monoclinic AlGaInYSb<sub>4</sub> (Pm, no. 6) by PET-OMAD-S (machine-learned potential) -> volume 33.0 Å³ per atom
trigonal Hf<sub>3</sub>S<sub>2</sub>Se<sub>2</sub>Te<sub>2</sub> (P3m1, no. 156), -2.25% equibiaxial strain in (0001) by HSE06+D3(BJ) -> volume 23.5 Å³ per atom
tetragonal SnHg<sub>2</sub>SiP<sub>4</sub> (I-4, no. 82) by r2SCANh -> volume 23.0 Å³ per atom
orthorhombic In<sub>3</sub>Ni<sub>3</sub>Rh<sub>3</sub>Sc<sub>2</sub>Y (Imm2, no. 44) by HSE06 -> volume 16.4 Å³ per atom